First-principles data

When K<sub>2</sub>MgZrSe<sub>3</sub>S [Pm] is calculated with PET-OMat-S (machine-learned potential), the volume per atom is 26.0 Å³/atom. We ran r2SCAN on V<sub>3</sub>Cr<sub>3</sub>Ge<sub>2</sub> [R32] (-1.6% (0001) biaxial strain) and found that its volume per atom is 12.2 Å³/atom. We ran HSE06 on IrPd [I4<sub>1</sub>/amd] and found that its volume per atom is 14.2 Å³/atom. When KLaZrTiO<sub>6</sub> [F-43m] is calculated with r2SCAN, the volume per atom is 13.0 Å³/atom.